DFT results

Crystal; Case; Theory; Remark; Result
reaction in which water breaks the Si-F bond of aqueous Si(OH)3-F; associative route in pure H₂O, 4 explicit waters in addition to the reactants; r²SCAN-D4/SMD//B3LYP-D4; this method missed its lab check; "free energy of the pre-reaction complex with respect to the isolated reactants at 25 °C 0.7 kJ/mol; activation free energy from the separated reactants to the first transition state (Si–O bond formation) at 25 °C 35.6 kJ/mol; Gibbs free energy at 25 °C of adduct intermediate Int1 referenced to the infinitely separated reactants 24.7 kJ/mol; ΔG of the second intermediate vs. separated reactants (adduct, 25 °C) 35.6 kJ/mol; Gibbs free energy of TS3 (Si-F bond cleavage) relative to the separated reactants at 25 °C 60.8 kJ/mol; Gibbs free energy of the product complex relative to the separated reactants at 25 °C 17.8 kJ/mol"
aqueous cleavage of the In-O bond of [In(OH)3-OSi(OH)3]⁻ (a cluster model of a silicate of In) by HF with H3O⁺; pathway with the new ligand coordinating to the metal first, 3 additional explicit waters, preformed etchant complex at 1 mol/L; PBE0-D3(BJ)/SMD//B3LYP-D4; "this method missed its lab check; includes the metal's uptake of water; the metal may hold too few waters; forms with a further bridge, which can be much lower, were left out"; free energy of the pre-reaction complex with respect to the isolated reactants at 25 °C -92.0 kJ/mol
Si-C scission of SiF3-CH2OH by OH⁻ in water, modelling a low-k film before or after plasma exposure; associative pathway, 3 additional explicit waters, etchant concentration 1 mol/L; ωB97M-V/SMD//B3LYP-D4; this method missed its lab check; "free energy of the pre-reaction complex with respect to the isolated reactants at 25 °C 8.1 kJ/mol; ΔG_TS1 referenced to the separate reactants (Si–O bond making and H transfer, T = 25 °C) 18.3 kJ/mol; ΔG of the adduct intermediate with respect to the separate reactants at 25 °C -75.7 kJ/mol; Gibbs energy of TS II relative to the separated reactants, Si–O bond formation, Si–C bond cleavage and H transfer, 25 °C 63.1 kJ/mol; Gibbs free energy of the product complex relative to the separated reactants at 25 °C -181.5 kJ/mol"
neutral hydrolysis of the Ti–N bond of Ti(OH)3-NHTi(OH)3 (a model cluster for the oxidized titanium nitride surface) in water; hydrolysis in pure water, 3 additional explicit water molecules; r²SCAN-D4/SMD//B3LYP-D4; "this method missed its lab check; includes the metal's uptake of water; the metal may hold too few waters; forms with a further bridge, which can be much lower, were left out"; "free energy of the pre-reaction complex with respect to the isolated reactants at 25 °C -28.9 kJ/mol; Gibbs energy of the activated complex for titanium–nitrogen bond rupture minus that of the isolated reactants at 25 °C -14.4 kJ/mol; Gibbs free energy of the product complex relative to the separated reactants at 25 °C -89.5 kJ/mol"
the aqueous cleavage of the Si-O bond of SiF3-OSiH3 (a cluster model of SiO2) by acid hydrolysis with H3O⁺; no further explicit waters, etchant at 1 mol/L, associative path; r²SCAN-D4/SMD//B3LYP-D4; "this method missed its lab check; a structure keeps a stray imaginary mode; with so few waters the separated reactants lie too high, so the etchant seems too reactive"; free energy of the pre-reaction complex with respect to the isolated reactants at 25 °C 29.5 kJ/mol
aqueous-phase scission of the silicon–germanium bond in Si(GeH3)(OH)F-GeH3 (a molecular model for SiGe) by HF; associative pathway, 3 additional explicit waters, etchant concentration 1 mol/L; r²SCAN-D4/SMD//B3LYP-D4; this method missed its lab check; "free energy of the pre-reaction complex with respect to the isolated reactants at 25 °C 14.0 kJ/mol; ΔG‡(TS1) relative to separated reactants (Si–F formation + 2 H transfers, 25 °C) 33.7 kJ/mol; Gibbs free energy at 25 °C of adduct intermediate Int1 referenced to the infinitely separated reactants 21.8 kJ/mol; Gibbs free energy change ΔG on going from the separated reactants to the second TS (Si–Ge scission) at 25 °C 56.3 kJ/mol; Gibbs free energy of the second intermediate (bond cleaved, new group on the central atom) relative to the separated reactants at 25 °C 33.9 kJ/mol; Gibbs free energy of the product complex relative to the separated reactants at 25 °C -90.0 kJ/mol"
aqueous reaction between the HF2⁻ anion and SiH(SiH3)F-H (a cluster analogue of silicon) that breaks the Si–H bond; associative pathway, 3 additional explicit waters, etchant concentration 1 mol/L; PBE0-D3(BJ)/SMD//B3LYP-D4; this method missed its lab check; "free energy of the pre-reaction complex with respect to the isolated reactants at 25 °C 24.9 kJ/mol; ΔG of the adduct intermediate with respect to the separate reactants at 25 °C 13.7 kJ/mol; Gibbs energy of the second transition state relative to the separated reactants (Si-O forms, Si-H breaks and H transfer, 25 °C) 51.7 kJ/mol; Gibbs free energy of the product complex relative to the separated reactants at 25 °C -75.2 kJ/mol"
acid-mediated hydrolysis of the silicon–fluorine bond by aqueous H3O⁺ on a halogen-etched silicon surface modeled as a Si(SiH3)3–F cluster; direct mechanism with no adduct intermediate, 2 additional explicit waters, etchant concentration 1 mol/L; PBE0-D3(BJ)/SMD//B3LYP-D4; "this method missed its lab check; probably too high, as the hydronium must stay beside the bond"; "free energy of the pre-reaction complex with respect to the isolated reactants at 25 °C 28.5 kJ/mol; Gibbs energy at 25 °C of the activated complex (forming Si···O, breaking Si···F, transfer of H) minus that of the isolated reactants 81.1 kJ/mol; Gibbs free energy of the product complex relative to the separated reactants at 25 °C 59.4 kJ/mol"